Within r2SCAN+rVV10, amorphous C72H28 at 2.753 g/cm³ (remark: a learned potential made the glass) is found to have a Young's modulus of 527 GPa, a mean coordination of 3.71, a mean bond length of 1.502 Å, a formation energy of 0.372 eV/atom and a pressure of 26 GPa.
amorphous Te89Ga11 was studied in r2SCAN with HSE06's shift (remark: a learned potential made the glass), where its refractive index at 1550 nm equals 4.746.
amorphous SiO2–Al2O3–TiO2 (64.4 mol% SiO2, 13 mol% Al2O3, 22.6 mol% TiO2) was studied in r2SCAN with HSE06's shift (remark: a learned potential made the glass), where its calculated Tauc gap equals 4.56 eV and its refractive index at 633 nm equals 1.649.
amorphous Se59In20Ge13Sb8 was studied in r2SCAN+rVV10 (remark: a learned potential made the glass), where its density equals 5.152 g/cm³, its Young's modulus equals 27.1 GPa, its mean coordination equals 3.19, its mean bond length equals 2.608 Å and its formation energy equals -0.379 eV/atom.
amorphous Si72B28 oxynitride with 24% N was studied in r2SCAN+rVV10 (remark: a learned potential made the glass), where its density equals 2.188 g/cm³, its Young's modulus equals 73.3 GPa, its mean coordination of the cations equals 3.66, its mean bond length equals 1.596 Å and its formation energy equals -2.33 eV/atom.
amorphous HfO2-Sc2O3 (molar ratio 87.6:12.4) was studied in r2SCAN+rVV10 (remark: a learned potential made the glass), where its density equals 8.354 g/cm³, its Young's modulus equals 145 GPa, its mean coordination of the cations equals 6.35, its mean bond length equals 2.110 Å and its formation energy equals -3.74 eV/atom.
amorphous Hf70Ba18Ti12 oxide was studied in r2SCAN meta-GGA (remark: a learned potential made the glass), where its static dielectric constant equals 18.4.
amorphous Zn66Ga22In6Si6 oxide was studied in r2SCAN meta-GGA (remark: a learned potential made the glass), where its static dielectric constant equals 13.0.